Calculated properties

optB88-vdW on rev-vdW-DF2 geometries predicts that an ordered monolayer of the carboxylic acid C19H38O2 (R-COOH → RCOO* + ½ H2, R = octadecyl) on bare WC(0001), ending in W (2-molecule cell, 5.47 molecules/nm²) (remark: this kind of calculation missed its lab check; such changes were mostly too negative; noisy by about 0.05 eV; a carboxylate has bent over, and binds through its carbon too) has a work function shift relative to the uncoated surface of -1.14 eV.

LC-ωPBE-D3(BJ)/SMD//B3LYP-D4 with no outer waters and a literature proton hydration energy gives the reaction [Pb(C$_{6}$H$_{5}$N$_{3}$)(H$_{2}$O)$_{4}$]²⁺ + H$_{2}$O = [Pb(C$_{6}$H$_{4}$N$_{3}$)(H$_{2}$O)$_{5}$]⁺ + H⁺ in water (ligand, in any protonation state: benzotriazole) (remark: the same calculation in ωB97M-V/SMD missed its lab check; the method's mean absolute error on like measurements is 4.1 log units) a negative base-10 logarithm of the acid dissociation constant at 25 °C of 8.7.

PBEsol ΔSCF on HSE06 geometries predicts that an O atom (bonded to 2 Si at 1.63 to 1.64 Å with an angle of 140°; 4.7 Å from the defect's centre; 5.3 Å into the amorphous SiO2 from the interface) at an O vacancy (charge 0; 4.3 Å into the amorphous SiO2 from the interface) in a stack of SiO$_{2}$-covered GaN(1-100) (remark: atoms' shifts narrowly missed their lab check; one small model of the interface) has an O 1s core-level shift with respect to the mean binding energy in the interior of a-SiO$_{2}$ without the defect of -0.11 eV, an initial-state O 1s CLS vs. the mean line of the defect-free a-SiO$_{2}$ interior of 0.10 eV and an O 1s CLS, screening part (ref. mean line inside defect-free a-SiO$_{2}$) of -0.21 eV.

r2SCAN+rVV10 with HSE06 band edges predicts that Sc$_\text{Al}$ in zinc-blende AlSb (Δμ$_{i}$ = 0 for all elements, relative to the elemental phases) (remark: not checked against measurements) has a formation energy for E$_{F}$ in the middle of the band gap of -0.28 eV and a stable charge state q at midgap E$_{F}$ of 0.00 e.

r2SCAN+rVV10 gives the etch step (*CH2)SiF(CH3)2 + HCl(g) → *CH3 + SiClF(CH3)2(g) (HCl breaking the last Si-C back bond) on hydroxylated α-cristobalite SiO$_{2}$(101) (4.9 OH/nm², single silanols) (1.63 nm² surface cell) a newly formed C–H bond distance in the product state of 1.09 Å.

HSE06 gives the P$_\text{N}$-Fe$_\text{Ga}$ associate in wurtzite GaN (P6$_{3}$mc) (q = 0, S = 5/2, approximately C_3v symmetry) an integrated spin density summed over all Fe sites of 4.01 electrons, an integrated spin density summed over all Ga sites of 0.15 electrons, an integrated spin density summed over all N sites of 0.65 electrons and an integrated spin density summed over all P sites of 0.18 electrons.

PBEsol ΔSCF on r2SCAN+rVV10 geometries predicts that a Cl atom (in ClH2Si; bonded to Si; accepting an H bond from N) of the adsorbed product of the step N-H* + SiH2Cl2 → N-SiH2Cl* + HCl on Si(100)-(2×1):H,NH$_{2}$ with one of each on every dimer and all NH$_{2}$ along the same edge of the row (adsorbed at a surface density of 0.85 × 10¹⁴ per cm²) (remark: not checked against measurements; the product may have lower forms) has a Cl 2p3/2 XPS chemical shift referenced to the Cl atom bonded to Si in the free SiH$_{2}$Cl$_{2}$ molecule of -2.29 eV.

TASK on r2SCAN geometries gives cubic BN (F-43m) doped with Si on 6.25% of the N sites (5.3×10²¹ cm⁻³) (neutral dopant in a -43m configuration, repeated periodically, cell clamped at the dopant-free r2SCAN lattice, SO coupling ignored) (remark: not checked against measurements; another form is close in energy, and other methods may prefer it; its carriers are neither clearly free nor bound; the valence band edge is ill-defined) a theoretical band center of the lowest spin-minority impurity band in the band gap, measured from the valence band maximum of 1.65 eV, a theoretical onset of the lowest minority-spin impurity band in the gap relative to E$_{VBM}$ of 1.46 eV, a theoretical upper band edge of the lowest minority-channel dopant band within the bandgap, referenced to the VBM of 2.47 eV, an electron occupation of the lowest spin-down (minority) impurity band in the gap of 96 %, a Si weight of the lowest minority-spin impurity band in the band gap of 29 % and a lowest minority-spin in-gap IB weight on Si's neighbors of 35 %.

HSE06 gives Zr migration by the interstitial mechanism in 3C-SiC (F-43m) (path: the lowest for long-range travel, charge +2) (remark: a change of spin could lower the barrier; a rival form or path lies close; not checked against measurements) a migration volume (positive if pressure raises the barrier) of 2.5 Å^3, a rate of change of the diffusion barrier with equibiaxial tensile strain in the (001) plane, lowest value over orientations of -58 meV/%, a biaxial strain sensitivity of the activation energy for migration, (001) plane, tension positive, signed maximum over orientations of -37 meV/%, a min. dE_m/dε over orientations (uniaxial stress ∥ [110], tensile ε > 0) of -81 meV/% and a max. dE_m/dε over orientations (uniaxial stress ∥ [110], tensile ε > 0) of 42 meV/%.

r2SCAN-D4//ωB97X-D3(BJ) (ωB97X-V for some structures) predicts that the homogeneous gas reaction MoOCl$_{3}$ + Si$_{2}$H$_{6}$ → Mo(SiH$_{3}$O)(SiH$_{3}$)Cl$_{3}$ (addition route) (remark: not checked against measurements) has a Δ‡H at 298 K (doublet PES, referenced to separated reactants) of 73.7 kJ/mol.

rev-vdW-DF2 predicts that the dissociation step *SiClCH3 → *CH3 + *SiCl on the (0001) facet of Ti5Si3 terminated by both Si and Ti (remark: not checked against measurements; the program warned about an electronic state) has a surface reaction energy ΔE, each adsorbate in its own cell of -0.21 eV.

r²SCAN predicts that the H$_\text{i}$-Vac$_\text{O}$ associate in polar orthorhombic HfO$_{2}$ (Pca2$_{1}$) (charge -1, at a 4-fold site of O, C1 symmetry, local vibrational mode: the 3rd highest of 3) has a harmonic wavenumber of 1011 cm-1.

HSE06 gives tetragonal (P42/nmc) HfO2 with Ca on 6.25% of the cation sites and W on 6.25% of the cation sites (stress-free, one quasi-random Hf28Ca2W2O64 cell) (remark: the same calculation in r2SCAN+rVV10 missed its lab check; the tetragonal cell is distorted, and is tetragonal only on average; linear only in small fields; functionals disagree widely) a mean strain-clamped static permittivity, electronic plus ionic of 49.6, a lowest principal static dielectric constant at constant strain of 20.2, an ε$_{2}$^S (static, ε$_{1}$^S ≤ ε$_{2}$^S ≤ ε$_{3}$^S, principal values) of 43.8 and a highest principal static k value at fixed strain of 85.0.

rev-vdW-DF2 predicts that the band of the Mo-Cl stretch of Cl bonded to Mo (mixed with the In-O stretch of OH bonded to Ga and In; one mode per cell) at the reacting site before the step O-H* + O-MoO2Cl* → (O)2MoO2* + HCl (earlier: MoO2Cl2 binds at O-H and loses Cl as HCl) on a-InGaZnO$_{4}$ (6.9 OH/nm²) (cell area 1.2 nm²) (remark: one small patch, and a learned potential made the glass) has an average interatomic distance in the bonds that stretch of 2.332 Å.

rev-vdW-DF2 on r2SCAN+rVV10 geometries predicts that the reaction Si-Si + CH3OH → Si-OCH3 + H-Si of one molecule with one Si-Si bond in hydrogenated amorphous silicon, with 10% H (modelled as H12Si108) (mean over 3 typical bonds) (remark: barely checked against measurements; a learned potential made the glass; some cells of the glass have a lower form; probably about 0.2 eV too low, to judge by coupled cluster on molecules; many such bonds gave no path; at some sites the attacked bond doesn't fully break; at some sites a higher saddle may lie on the way) has an energy of the transition state with respect to the separated reactants (free molecule and glass) of 2.63 eV.

PBE0-D3(BJ)//ωB97X-D3(BJ) gives the protolytic elimination of CH$_{4}$ from Sn(CH$_{3}$)F$_{3}$ + HF to form SnF$_{4}$ in the gas phase an enthalpy change of the reaction at 298 K of -11.7 kJ/mol.